DFT-r2SCAN predicts that CrPt7 (I4/mmm) (+3% uniaxial strain parallel to [001]) has a net magnetization of 0.43 Bohr magnetons per atom.